Calculated properties

According to r²SCAN+SOC, electrons in Ba3Lu4O9 (R3) has a thermopower at 600 K for a doping level of 1e+18 cm⁻³ of -607 μV K⁻¹, a thermopower at 600 K for a doping level of 1e+19 cm⁻³ of -412 μV K⁻¹, a thermopower at 600 K for a doping level of 1e+20 cm⁻³ of -239 μV K⁻¹ and a thermopower at 600 K for a doping level of 1e+21 cm⁻³ of -122 μV K⁻¹.